[LDA] Sc3RuC4(100) slab (Immm, orthorhombic), 8.2 Å film (remark: doubtful: it includes the strain energy of another functional's geometry): surface energy per unit area = 2.6 J/m²
[PBEsol] TaNbAl6(010) slab (C2/m, monoclinic), 3.8 Å film: average nearest-neighbour interatomic distance = 2.648 Å, film thickness t from the outermost nuclear positions = 1.921 Å, shortest interatomic distance = 2.618 Å
[HSE06@PBE] α-lithium oxide(110) slab, 4.9 Å film: calculated lowest direct band-gap energy E_dir = 4.598 eV
[rVV10] NbMoS4 (Cm), sheet, 1 layer: cleavage energy = 0.5 J/m²